Simulation summary

- Al<sub>2</sub>O<sub>3</sub> on InGa<sub>3</sub>Zn<sub>2</sub>O<sub>8</sub> (both amorphous), Al atom (bonded to 3 O at 1.74 to 1.77 Å and 1 N at 1.81 Å; bonded to the added N; 0.3 Å into the amorphous InGa3Zn2O8 from the interface) at an O vacancy with added NH (charge 0; 0.6 Å into the amorphous Al2O3 from the interface) in a stack: HSE06 ΔSCF (remark: atoms' shifts narrowly missed their lab check; one small model of the interface; includes a wider rearrangement of the stack; the frozen core made Al's shifts 12% off in test molecules) Al 2p core-level shift (CLS) referenced to the same atom in the defect-free cell -0.29 eV
- Si<sub>3</sub>H<sub>8</sub>* → SiH<sub>3</sub>SiH<sub>2</sub>* + SiH<sub>3</sub>* on Ni-precovered, Si-terminated NiSi<sub>2</sub>(111) (15.6 Ni/nm²), A = 1.15 nm²: rev-vdW-DF2 (remark: this method missed its lab check on clean surfaces' barriers; the barrier may be far too high, as the path may not begin at the reactant's lowest pose; the saddle is mainly another motion than the bond's breaking; it binds differently on the clean surface) E<sub>TS</sub>(covered) − E<sub>TS</sub>(clean), both relative to the gas phase -2.88 eV
- bare GaN(10-10), ordered monolayer of the amine C18H39N (R-NH2 → RNH2*, R = octadecyl), 2.43 molecules per nm², 2 per cell: rev-vdW-DF2 (remark: protons moved, so the layer isn't quite the equation's product) no. of gauche bonds in tails 0 per cell, mean number of surface anchoring bonds 1 per molecule, mean d(N_mol–Ga_surf) 1.88 Å
- zinc cluster (n = 2) on a bare theta-phase TaN(0001) substrate with an tantalum-terminated surface, most stable configuration found, no reaction with the surface: r²SCAN+rVV10 (remark: this method missed its lab check; the program warned about an electronic state; the slab's magnetism may be an artefact) −E<sub>form</sub> per atom of the adsorbed cluster, relative to isolated adatoms (positive = stable) -0.05 eV, dissociation energy for loss of one atom as an isolated adatom -0.10 eV, formation energy per atom with respect to bulk metal -0.53 eV, average energy per atom needed to remove all atoms of the cluster from the surface to vacuum as free atoms 2.22 eV
- WSe<sub>2</sub> 6-layer with stacking sequence AbA/BcB/CaC/BcB/AbA/BcB, stacking order: bottom → top, anions: uppercase: HSE06 on r²SCAN+rVV10 geometries (remark: not checked against measurements) theoretical band-gap energy 1.61 eV
- bare diamond(100), with symmetric dimers (2×1), surface C atom (bonded to 3 C, and to O of the adsorbate; 0.1 Å above the adsorbate-free surface's top heavy atom) beside reacted H2O (split into OH (on C) and H (on C)), coverage 0.99 per nm²: HSE06 ΔSCF on r²SCAN+rVV10 geometries (remark: other products may be lower) E<sub>B</sub>(C 1s) (adsorbate-free surface E<sub>vac</sub> = 0, calibrated to one experimental line) 292.05 eV, C 1s binding energy shift relative to the substrate peak 1.05 eV
- cyclo[CCCH<sub>2</sub>CH<sub>2</sub>CCCHCH]_ad + O_ad → cyclo[CCCH<sub>2</sub>CHCCCHCH]_ad + OH_ad on the (100) surface of Ir: rev-vdW-DF2 length of the breaking C-H bond in the transition state 1.55 Å, length of the forming H-O bond in the transition state 1.11 Å, rigid-slab imaginary frequency at the first-order saddle point, given as a positive number 833 cm^-1, net Bader charge of the adsorbate at the transition state -1.20 e, ZPE difference between transition state and initial state -0.18 eV
- aqueous cleavage of the Si-H bond of Si-H at a corner of a ten-atom cage cut from silicon and capped with H, as on a (111) face (a cluster model of silicon) by OH⁻ with N(CH3)4⁺, 3 more waters included explicitly, 1 mol dm⁻³ etchant with its components already associated, proceeds associatively: LC-ωPBE-D3(BJ)/SMD//B3LYP-D4 (remark: this method missed its lab check; the change with temperature is unreliable) log10 of the per-bond transition state theory rate in s⁻¹ at 80 °C with 1 M preformed etchant complex -0.1
- AbC AbC-stacked parallel bilayer of CdI<sub>2</sub>-structured ZnBr<sub>2</sub> on SnSe<sub>2</sub>, sites labeled bottom to top, uppercase for anions and lowercase for cations, strained to the same lattice parameter: r²SCAN+rVV10 (remark: not checked against measurements) top of the valence band at 0.24 of the distance from Γ to M referred to the vacuum level above -6.151 eV, proportion of the valence-band-edge state localised in layer 1 from the bottom 100 %, proportion of the valence-band-edge state localised in layer 2 from the bottom 0.00 %, conduction band minimum at M relative to the top vacuum level -5.075 eV, share of the CBM partial charge density in layer 1 from the bottom 98 %, share of the CBM partial charge density in layer 2 from the bottom 2 %
- reaction Al(dmap)* → Al* + dmap* on Al/Cu-terminated η2-CuAl(001) (axes b < c < a), dmap: 1-dimethylamino-2-propoxide: rev-vdW-DF2 (remark: this method missed its lab check; DFT didn't follow the whole path) barrier height from the adsorbed reactant to the transition state 1.29 eV
- amorphous Ga-Zn oxide (Ga:Zn = 1:1), interstitial H (charge 0; as H on metal; nearest metals Zn at 1.7 Å, Zn at 2.0 Å, Ga at 3.0 Å, Ga at 3.1 Å and Ga at 3.1 Å): DFT-HSE06 (remark: not checked against measurements; a learned potential made the glass) energy relative to the mean of the two neighbouring charge states, positive if this form is never stable, counting only the hydride at -1 2.01 eV
- acetylacetone (enol) adsorbed on α-cristobalite SiO2(101) with 4.9 NH2 per nm², molecular adsorbate, areal density 0.61 nm⁻²: rev-vdW-DF2//r²SCAN+rVV10 (remark: not checked against measurements; the surface is metastable, as it has a lower form) adsorption energy E<sub>ads</sub> (negative = exothermic) -0.58 eV
- reactant complex of the gas-phase protolysis MoHCp2F + HF → MoCp2F2 + H2, spin-zero state: PW6B95-D3(BJ)//ωB97X-D3(BJ) (remark: not checked against measurements) H<sub>rel</sub> (298 K, separated reactants as zero) -63.9 kJ/mol
- a-In–Ga–Zn–O with cation ratio In:Ga:Zn = 3:2:1, O atom (bonded to 1 In and 3 Ga; to 1 In and 2 Ga without the defect; 3.87 Å from the defect) at interstitial H (charge -1; as H on metal; nearest metals In at 1.8 Å, Ga at 2.0 Å, Zn at 2.0 Å, Ga at 2.8 Å and Ga at 3.1 Å): HSE06 on r²SCAN geometries (remark: such values missed their lab check; a learned potential made the glass; usually not the lowest form at this charge) ¹⁷O quadrupole coupling constant (C_Q) -3.59 MHz
- reaction intermediate for cleavage of the Al–Sb bond in AlCl2(H2O)-SbH2 (AlSb cluster model) by HCl in aqueous solution, 3 further explicit waters, etchant at 1 mol/L, its parts already together, direct path with no adduct; at this point: with the bond whole and no new group other than water on the metal: B3LYP-D4/C-PCM Al(central)–Sb(leaving) bond length 3.146 Å
- ZnInGaO4 in R3m, Ir on Zn's site, ordered model, charge +3: PBEsol (partly with r²SCAN force constants) + T-matrix (remark: not checked against measurements; the defect's scattering is probably a little low; a charged defect's resonance can depend on the cell's size; the real, disordered material conducts heat much less well) lowest-lying phonon scattering resonance frequency, phase-shift derived, sharp or broad 2.3 THz